Simulation summary

compound	symmetry	case	theory	remark	result
Rb₅SrK₂Zn₄Ge₄	P1	closely spaced dopants	PBEsol+D3(BJ)	doubtful	total spin moment per cell 0.000 Bohr magnetons
Pt₃Al₂(0001)	P6₃/mmc	19.4 Å thick layer	r²SCAN+SOC	doubtful: it includes the strain energy of another functional's geometry	E_surf 1.2 J m⁻²
HHgOF	P2₁2₁2₁	Cd substitutional on Hg, substitution level 1/8	PET-OMAD-S+D3(BJ) (machine-learned potential)	-	substitution energy -1.7 eV
Ni₆CuGe	P6̄m2	-	GGA-PBEsol	-	lattice parameter a 4.966 angstrom; lattice constant c 4.037 angstrom